Computed values

Formula & System & Functional & Remark & ¹⁷O quadrupole coupling constant (C_Q) [MHz] \\
\hline
a-InGaZnO4 (cooling rate 270 K/ps) & O atom (bonded to 2 Ga and 1 Zn; 3.47 Å from the defect) at interstitial H (charge -1; as a hydroxyl; nearest metals Ga at 2.4 Å, In at 2.5 Å, Zn at 2.5 Å, In at 2.8 Å and In at 2.8 Å) & LAK on r2SCAN geometries & such values missed their lab check; a learned potential made the glass; metals trap two of the electrons, and in HSE06 such forms are almost never as stable as charge +1; includes a lasting rearrangement of the glass & 4.54 \\